Calculations on orthorhombic intermetallic Rh2CdSn3 (Fmmm) with TPSS yield a density of states within about 0.2 eV of the Fermi energy of 0.586 states/eV per atom. Calculations on orthorhombic intermetallic VRu2 (Immm) (on the lattice of VNi2) with PBEsol yield a density of states within about 0.2 eV of the Fermi energy of 1.094 states/eV per atom and an average electron speed at the Fermi level of 4.364 10⁵ m/s. Calculations on B2 TiRh with vdW-DF-cx+SOC yield a density of states within about 0.2 eV of the Fermi energy of 1.437 states/eV per atom. With HSE12s, we obtain for tetragonal intermetallic RuRhGa2 (P4/mmm) a density of states within about 0.2 eV of the Fermi energy of 0.197 states/eV per atom and an average electron speed at the Fermi level of 10.77 10⁵ m/s. With PBEsol, we obtain for monoclinic LiSbS (C2/m) (at 3 GPa) a density of states within about 0.2 eV of the Fermi energy of 0.124 states/eV per atom. With PBEsol, we obtain for Nb5Mo (Cmmm) (-3.6% uniaxial strain along [010], other dimensions held) a density of states within about 0.2 eV of the Fermi energy of 1.119 states/eV per atom, a strain energy of 16.90 meV/atom and an axial stress under uniaxial loading (tensile positive) of -9.456 GPa. Calculations on tetragonal intermetallic CaAl2Ga4 (I4/mmm) (on the lattice of CaMg2Ga4) with BEEF-vdW yield a density of states within about 0.2 eV of the Fermi energy of 0.478 states/eV per atom. With mBEEF, we obtain for orthorhombic tantalum titanium nitride (TaTiN2) (Pmma) (on the lattice of TaMoN2) a density of states within about 0.2 eV of the Fermi energy of 0.435 states/eV per atom.